Crystal, Space group, Case, Functional, Remark, Result
α-cristobalite SiO2(101) with 4.9 single silanols per nm², -, "reaction Ga-O-H* + Ti(OMe)4 → Ga-O-Ti(OMe)3* + MeOH (next cycle's ligand exchange; following O-H* + GaMe3 → O-GaMe2* + CH4 and then O-GaMe2* + H2O → O-GaMe(OH)* + CH4 and then O-GaMe(OH)* + H2O → O-Ga(OH)2* + CH4; the grafted Ga is bonded to one O and one OH of the surface), 1.63 nm² cell", HSE06-D3(BJ)//r2SCAN+rVV10, the reference surface relaxed to a lower form; the starting fragment isn't quite the equation's, E_LUMO of the reacted slab vs. vacuum (any gas-phase product removed) -1.78 eV
tetragonal SrTiO3, -, "Mo_Ti defect, charge -1, spin 3/2, about C4h symmetry, nucleus: Ti with 6 O at 1.88 to 1.99 Å, 3.9 Å from the atom with the most spin, mean of 6 alike", hybrid DFT (HSE06), "hardly checked against measurements for such a metal; much of the isotropic part may be the PAW potential's error; some of the distortion may be the host's own; the orbital term is left out, and may be large", isotropic HFCC of titanium-47 1.73 MHz
4H-SiC, -, "P_C-H_i, k-type C site, M = 1 μB (q = +1), M = 0 μB (q = 0), metastable structure at q = +1", DD-r2SCAN, "one charge is never the lowest (negative U); such barriers missed their lab check, and real ones can be far lower", "electron capture barrier E_b (classical, CCD, initial charge state q = +1) 1.57 eV; Marcus electron-capture barrier, q = +1 2.35 eV; classical hole capture barrier at charge 0 from the configuration coordinate diagram 0.01 eV; activation barrier for capture of a hole at charge 0, Marcus model 0.00 eV"
BN, F-43m, "C_N-Mg_B, charge +1, spin 1/2, about C1 symmetry, nucleus: N with 4 B at 1.55 to 1.58 Å, 2.39 Å from the atom with the most spin", hybrid DFT (HSE06), probably depends on the cell's size, principal component of A(¹⁴N) with the smallest absolute value 0.63 MHz; ¹⁴N HFC principal value A_ii (second largest in magnitude) 0.72 MHz; ¹⁴N hyperfine A-tensor eigenvalue with the largest absolute value 11.8 MHz; core spin-polarisation contribution to the ¹⁴N Fermi contact term -3.63 MHz